First-principles data

PBEsol on r²SCAN geometries run on IrAl in Pm-3m, Cu_Al at the (110) APB, with a shift of 1/2[1-11], after sliding sideways from the ideal structure (remark: not checked against measurements; the reference site may not be converged) finished: segregation energy at the site closest to the fault plane (negative = bound) = 0.718 eV, E_seg at the most stable site near the fault, negative for binding = 0.368 eV
PBE0-D3(BJ)//ωB97X-D3(BJ) run on gas-phase dissociative electron attachment e⁻ + TaCl4(OtBu) → TaCl4⁻ + OtBu (remark: not checked against measurements; a ground state's spin is unsure) finished: 0 K thermochemical limit for the reaction = 2.38 eV
RPBE on rescaled r²SCAN geometries run on NbAs in I41md, unsupported 1.77-nm-thick nanosheet with (001) faces, made, 12 atomic layers, unlike faces with the top one Nb-terminated, 300 K, current along the more conductive in-plane <100> axis (remark: not checked against measurements) finished: ballistic conductance normalised to width = 6.20 G₀/nm, Sharvin conductance per unit area = 0.270 ×10¹⁵ S/m², area-normalized ballistic conductance relative to bulk = 5.04, σ/σ_bulk (same constant τ) = 3.71, relative contribution of the majority spin channel to the total ballistic conductance = 48 %
HSE06 ΔSCF on r²SCAN+rVV10 geometries run on bare α-Al2O3(0001), surface Al atom (bonded to 3 O, and to C of the adsorbate; 0.6 Å above the adsorbate-free surface's top heavy atom; one of 2 alike) beside reacted AlEt3 (split into C2H5Al (on O) and 2 × C2H5 (on Al)), coverage 0.73 per nm² (remark: its lab check passed, but had no case like this; other products may be lower) finished: XPS chemical shift of Al 2p3/2 from the substrate component = -1.19 eV
PBEsol run on cluster of 4 Rh atoms on Ru(0001), unreacted with the surface (remark: the same calculation in r2SCAN+rVV10 missed its lab check; a larger cell may hold a lower, longer shape) finished: energy of the heaped or upright form less the flat-lying form = 1.54 eV
LAK on r²SCAN geometries run on amorphous gallium zinc oxide with an atomic Ga:Zn ratio of 1:1, Ga atom (neighbours O at 1.80, 1.83 and 1.84 Å; nearest metal Ga at 2.60 Å; 1.94 Å from the defect) at an O vacancy (charge +1; the missing O was bonded to 3 Ga; nearest metals Ga at 1.6 Å, Ga at 1.9 Å, Ga at 2.7 Å, Zn at 3.2 Å and Zn at 3.2 Å) (remark: a learned potential made the glass; this form is never the stable one in HSE06) finished: local s spin magnetization inside the PAW sphere = 0.038 electrons, on-site p spin magnetisation within the PAW radius = 0.082 electrons, local d spin magnetization in the PAW sphere = 0.017 electrons
HSE06 on r²SCAN+rVV10 geometries run on wurtzite Al0.75Sc0.25N with Zn on 12.5% of the cation sites and compensating vacancies on 4.17% of the N sites, stress-free, one quasi-random Al30Sc12Zn6N46 cell, lowest unconstrained path found for polarization reversal in 48 formula units (remark: not checked against measurements) finished: activation barrier for ferroelectric switching = 52.8 meV per formula unit
LDA on r²SCAN+rVV10 geometries run on free-standing (100)-oriented anatase TiO2 film (I41/amd, 9 cation layers thick), bare (remark: not checked against measurements; these methods wrongly put other TiO2 phases below rutile) finished: formation energy from the bulk rutile polymorph (P42/mnm) = 196.3 meV per cation, energy of the parent bulk crystal relative to bulk rutile (P42/mnm) = -35.8 meV per cation
harmonic transition-state theory on RPBE//rev-vdW-DF2 run on dissociation of SiH3N(C(CH3)(NCH(CH3)2))(CH(CH3)2)* into iPr-amd* and SiH3* on Si-terminated CoSi2(111), iPr-amd: N,N'-diisopropylacetamidinate finished: common logarithm of the rate constant of the back reaction in s⁻¹ per site, at 300 °C and unit coverages = 0.1, log10 of the reaction probability per gas-surface collision at 300 °C = -20.1
r²SCAN+rVV10 run on OH-terminated m-HfO2(-111) (terminal OH: 2.3 nm⁻², bridging OH: 2.3 nm⁻²), Hf atom (in Cl3Hf; bonded to 3 Cl, and to 3 O of the surface) of reacted HfCl4 (split into Cl3Hf (on Hf and O) and Cl (on Hf)), coverage 0.76 per nm² (remark: other products may be lower) finished: min. Hf-Cl bond distance = 2.34 Å, longest Hf-Cl bond distance = 2.55 Å, length of the shortest bond from hafnium to surface oxygen = 2.00 Å, Hf-O bond length to surface (max) = 2.21 Å, perpendicular height above the outermost heavy atom of the adsorbate-free substrate = 0.3 Å
LC-ωPBE-D3(BJ)/SMD//B3LYP-D4 run on water-induced Ge–Si bond scission in aqueous GeH2(OH)-SiH3 (a molecular model of SiGe), 3 further explicit waters, in pure water, direct path with no adduct (remark: this method missed its lab check; ωB97M-V's barriers for Ge and SiGe are far above those from measured etch rates) finished: Gibbs free energy barrier at 25 °C (largest rise from the reactants or any preceding minimum) = 179.2 kJ/mol, common logarithm of the transition-state theory (TST) rate per bond per second in pure water at 25 °C = -18.6
r²SCAN with HSE06 band edges run on GaAl7N8 in Cm, Mo_Ga, an ordered alloy, in the growth that favours it most, with chemical potentials relative to the elements of -0.16 eV for Mo and -0.27 eV for Ga (remark: an unsure finite-size correction; not checked against measurements) finished: defect formation energy at the valence band maximum (q = +3) = -3.06 eV, defect formation energy at the valence band maximum (q = -3) = 19.28 eV
CCSD(T)//ωB97X-D3(BJ) run on dissociative electron capture by gaseous CF3CHF to give CF3CF + H⁻, parent molecule: 1,2,2,2-tetrafluoroethyl radical (remark: not checked against measurements) finished: 0 K thermochemical limit for the reaction = 3.33 eV
HSE06 on r²SCAN+rVV10 geometries run on Y-doped 180° (010) domain wall (Y on the Hf site) in the polar orthorhombic Pca2_1 phase of HfO2, with the tetragonal pattern reversed and the polar layers in register, which is locally Pbca, charge -1, defect at (0, 0, 0) of the non-polar parent's cell, one defect per 53 Å² of wall, wall moving with oxygen crossing the cation plane (remark: not checked against measurements; uncorrected for its images' field, which can attract the wall) finished: activation energy of the single wall step that crosses the defect, taken in the easier direction = 1.043 eV, ΔE‡ of the domain-wall step through the defect, harder direction = 1.069 eV, Ea for domain-wall motion past the defect (overall, easy direction) = 1.043 eV, ΔE_barrier for the DW to pass the defect, overall, harder direction = 1.069 eV
r²SCAN+rVV10 run on SiH2I2 precursor or reactant on a dried a-SiO2 film surface with strained, exposed Si and 1.4 free OH/nm², coverage 0.69 per nm², intact (remark: one small patch, and a learned potential made the glass; the surface is metastable, as it has a lower form; at best metastable, as a reacted form is lower in r2SCAN+rVV10) finished: surface deformation energy = 0.03 eV, ΔE_def of the adsorbate = 0.02 eV, interaction energy of the deformed adsorbate and surface = -0.71 eV, ΔEc,nl on adsorption (nonlocal dispersion term) = -0.44 eV, change in zero-point energy upon adsorption = 0.02 eV, ω_max of the adsorbate (harmonic) = 2316 cm^-1
r²SCAN with semicore states run on am-Ga2O3, Ga atom (bonded to 5 O at 1.86 to 2.24 Å), defect-free, quenched sample 2 (remark: such values missed their lab check; a learned potential made the glass) finished: gallium-71 quadrupolar coupling C_Q = 11.5 MHz
LDA run on Ga-La co-doped wurtzite AlN with 16.7% Ga and 16.7% La on the cation sites, stress-free, one quasi-random Al32Ga8La8N48 cell, single domain (remark: the same calculation in r2SCAN+rVV10 missed its lab check) finished: piezo coefficient d33 = 6.6 pm/V, piezo coefficient d31 = -3.2 pm/V, piezo coefficient d15 = -7.8 pm/V, d33,f of a substrate-clamped film along the c axis = 4.34 pm/V
ωB97M-V//ωB97X-D3(BJ) run on gas-phase protolysis WH2Cp2 + CH3OH → WH2(CH3O)Cp + CpH finished: κ_Eckart (highest TS, 100 °C) = 3.1, κ_Eckart (highest TS, 200 °C) = 2, κ_Eckart (highest TS, 300 °C) = 1.6, κ_Eckart (highest TS, 400 °C) = 1.4
ωB97M-V//ωB97X-D3(BJ) run on the gas-phase dissociation Si(NCO)4⁺ → Si(NCO)3 + NCO⁺ (remark: not checked against measurements) finished: ΔE_diss(0 K) = 6.17 eV
LAK on r²SCAN geometries run on am-InGaZnO4, O atom (bonded to 1 In and 3 Zn; to 1 In and 2 Zn without the defect; 2.89 Å from the defect) at interstitial H (charge -1; as a hydroxyl; nearest metals Zn at 2.2 Å, Zn at 2.4 Å, In at 2.8 Å, Ga at 2.9 Å and Zn at 3.1 Å) (remark: such values missed their lab check; a learned potential made the glass; metals trap two of the electrons, and in HSE06 such forms are almost never as stable as charge +1; includes a lasting rearrangement of the glass; the sign means little, as η is near 1) finished: ¹⁷O quadrupolar coupling constant C_Q = 2.22 MHz
LDA run on polar orthorhombic (Pca21) HfO2 with Al on 12.5% of the cation sites and Ta on 12.5% of the cation sites, stress-free, one quasi-random Hf24Al4Ta4O64 cell, uniform polarization reversal through the tetragonal structure (remark: not checked against measurements; the tetragonal structure is no minimum here, so the path may pass by others) finished: activation barrier for ferroelectric switching = 42.0 meV per formula unit, relative energy of the reversed state (initial state = 0, dopants not redistributed) = -8.7 meV per formula unit, spontaneous polarisation along c, taken as half the switched charge = 48.4 μC cm⁻²
r²SCAN+rVV10 run on otherwise clean Si(001)-2×1, with one C atom just under the site, reaction SiH3* → SiH2* + H* (decomposition of an adsorbed fragment; the group's H moves to a surface Si atom that is three or more bonds from its site, and its Si atom bonds to a surface Si atom that is two bonds from its site) at the two atoms of one dimer (Si-SiH3 and Si-H), 2.36 nm² cell (remark: not checked against measurements) finished: reaction energy for forming the product at the most favourable site found = -1.46 eV
ωB97M-V//ωB97X-D3(BJ) run on gas-phase dissociation SnMe(OMe)2⁻ → SnMe(OMe)⁻ + OCH3 (remark: not checked against measurements) finished: ΔE_diss(0 K) = 3.56 eV
r²SCAN run on amorphous Ga-Zn oxide (Ga:Zn = 1:5), Zn atom (neighbours O at 1.96, 1.97, 1.98 and 2.05 Å; H at 1.84 Å; nearest metal Zn at 2.89 Å; 1.84 Å from the defect) at interstitial H (charge 0; as H on metal; nearest metals Zn at 1.8 Å, Zn at 1.8 Å, Zn at 2.7 Å, Zn at 2.9 Å and Zn at 2.9 Å) (remark: a learned potential made the glass; this form is never the stable one in HSE06) finished: local s spin magnetization inside the PAW sphere = -0.009 electrons, on-site p spin magnetisation within the PAW radius = -0.003 electrons, local d spin magnetization in the PAW sphere = 0.063 electrons
r²SCAN on r²SCAN+rVV10 geometries run on clean Ir(111) surface, intact adsorbed HCOOH, coverage 0.98 per nm² finished: work function with the adsorbate present = 4.80 eV
HSE06 at r²SCAN's lattice run on β-Si3N4 in P63/m, B on Si's site next to C on Si's site, charge +1, Cs symmetry, local vibrational mode: the highest of 4 found about its light atoms, mainly a stretch of N-C (remark: further local modes may be missing) finished: harmonic vibrational frequency = 1312 cm^-1
harmonic transition-state theory on RPBE//rev-vdW-DF2 run on Ta(NH2)(HI)I* decomposition to Ta(NH2)I* and HI* over the N-terminated (10-11) facet of epsilon-TaN (remark: only an estimate, as no saddle converged) finished: 200 °C forward rate constant, log10(k/s⁻¹) = 9.4, 300 °C forward rate constant, log10(k/s⁻¹) = 10.0, 400 °C forward rate constant, log10(k/s⁻¹) = 10.4, common logarithm of the rate constant of the back reaction in s⁻¹ per site, at 300 °C and unit coverages = 5.6
rev-vdW-DF2 run on the reaction C2* → 2 C* on Al-terminated Al3Ta(110) (remark: this method missed its lab check; a much lower path may exist) finished: forward barrier Ea,fwd, referenced to the adsorbed reactant = 2.26 eV
r²SCAN run on HfZrO4 in Pc, (N_O–V_O) defect complex, polar orthorhombic phase, Hf and Zr in alternate (001) planes, charge -1, on the O site with 2 Hf at 2.12 to 2.24 Å and 2 Zr at 2.15 to 2.26 Å and the O site with 2 Hf at 2.13 to 2.25 Å and 2 Zr at 2.13 to 2.26 Å (remark: such values missed their lab check) finished: O 1s XPS binding energy shift from the pristine host (initial-state approximation, one atom 2.7 Å away from the defect center) = -0.22 eV, O 1s XPS binding energy shift from the pristine host (initial-state approximation, one atom 2.8 Å away from the defect center) = -0.10 eV, O 1s XPS binding energy shift from the pristine host (initial-state approximation, one atom 2.9 Å away from the defect center) = -0.16 eV, O 1s binding-energy shift from the defect-free crystal in the initial-state approximation (average of 2 atoms 3.0 Å from the defect center) = -0.04 eV, O 1s XPS binding energy shift from the pristine host (initial-state approximation, one atom 3.1 Å away from the defect center) = -0.17 eV, O 1s XPS binding energy shift from the pristine host (initial-state approximation, one atom 3.3 Å away from the defect center) = -0.17 eV
PBEsol run on perovskite-phase SrTiO3 with Ba occupying 1 of the Sr sites in 4 formula units, (110) film clamped to the lattice of SrRuO3, space group Pm, pseudocubic axes a ≤ b (remark: the same calculation in r2SCAN+rVV10 missed its lab check; functionals give different space groups; for one orientation of the dopants; the cell is polar, so this may be a frozen ferroelectric's response; r2SCAN+rVV10 missed a lab check of how strain shifts anatase's soft mode; omits the quantum motion that keeps real SrTiO3 non-polar) finished: a-axis soft-mode frequency = 102 cm^-1, soft TO mode frequency for E ∥ b = 102 cm^-1, soft TO mode frequency for E ∥ c = 68 cm^-1, relative contribution of the soft mode to the lattice dielectric constant along a = 0.24, soft-mode fraction of the ionic dielectric constant along b = 0.24, soft-mode fraction of the ionic dielectric constant along c = 0.94
ωB97M-V//ωB97X-D3(BJ) run on the gas-phase dissociation AlH2Et⁻ → AlH2⁻ + C2H5 (remark: not checked against measurements) finished: ΔE_diss(0 K) = 2.32 eV
one-shot HSE06 on r²SCAN+rVV10 orbitals and geometries run on isolated slab with 8 metal-atom layers built from bulk ferroelectric Pca21 ZrO2 in the (011) orientation, polar axis c, with 1 × (F⁻ added on the positive face and H⁺ added on the negative face) per 38 Å² cell (remark: not checked against measurements; sensitive to the arrangement of H; the k-mesh can miss a band edge) finished: ionization potential (IP) on the positive-polarization side = 8.91 eV, ionisation energy I of the surface with negative bound charge = 6.53 eV, electron affinity χ of the positively poled surface = 3.90 eV, depth of the conduction band minimum below the vacuum level of the negative polar face = 1.52 eV, calculated E_gap (counting any surface states) = 5.01 eV